Compound, Symmetry, Case, Theory, Volume [A^3/atom]
PNO, Cc, -, PET-MAD-S 1.6 (machine-learned potential), 12.6
Fr2AsOCl4F, I4mm, -, HSEsol, 28.1
TiNb, Fd-3m, -, rev-vdW-DF2, 17.4
TiSiC2, R3m, -1% uniaxial strain along [0001], rSCAN, 11.6
SnCdTe2, P3m1, +3% biaxial strain in the (0001) plane, vdW-DF3-opt2, 37.6
ScZr2Al, I-4m2, -, r2SCAN, 21.1
RuRhPt4Al6, I4/mmm, -, rev-vdW-DF2, 14.2
Mg2Cd3Se3Te2, R3m, -1.2% uniaxial strain along [0001], HSE06, 30.4